(010)-oriented Ru$_2$WZr$_3$Si$_3$ surface (#38), 17.8 Å film; BLYP; DOS within ~0.2 eV of E$_F$ 0.543 states/eV per atom
(11$\bar{2}$0)-oriented TiVCN surface (#160), 5.8 Å film; LDA; DOS within ~0.2 eV of E$_F$ 0.570 states/eV per atom
(110)-oriented NiFeB$_2$ surface (#38), 5.2 Å film; PBEsol; DOS within ~0.2 eV of E$_F$ 0.592 states/eV per atom; spin polarization ratio near the Fermi energy -27.69 %; largest on-site spin moment 1.250 Bohr magnetons
(110)-oriented full-Heusler Pd$_2$LiGe surface, 8.5 Å film; WC; DOS within ~0.2 eV of E$_F$ 0.391 states/eV per atom
MoSnS$_4$ (#8), 2D sheet, 2 layers; PBE+D3(BJ); DOS within ~0.2 eV of E$_F$ 0.337 states/eV per atom
(001)-oriented fcc cobalt surface, 3.5 Å film; revPBE; DOS within ~0.2 eV of E$_F$ 1.139 states/eV per atom; spin polarization ratio near the Fermi energy -73.98 %; largest on-site spin moment 1.801 Bohr magnetons
(100)-oriented AuCeSb$_2$ surface (#129), 8.8 Å film; PBEsol (remark: doubtful); DOS within ~0.2 eV of E$_F$ 1.518 states/eV per atom; spin polarization ratio near the Fermi energy 51.12 %
dhcp La (P63/mmc), (0001) surface, 6.1 Å film; PBE; DOS within ~0.2 eV of E$_F$ 1.648 states/eV per atom
(101)-oriented titanium diantimonide surface (#140), 4.4 Å film; PBE; DOS within ~0.2 eV of E$_F$ 0.989 states/eV per atom
(11$\bar{2}$0)-oriented AuPt surface (#187), 8.3 Å film; PBEsol; DOS within ~0.2 eV of E$_F$ 0.797 states/eV per atom
(100)-oriented TiZrN surface (#31), 4.8 Å film; PBEsol; DOS within ~0.2 eV of E$_F$ 1.018 states/eV per atom
(100)-oriented GaFe$_2$N surface (#4), 12.2 Å film; PBE (remark: doubtful); DOS within ~0.2 eV of E$_F$ 0.668 states/eV per atom; spin polarization ratio near the Fermi energy -39.98 %; largest on-site spin moment 2.355 Bohr magnetons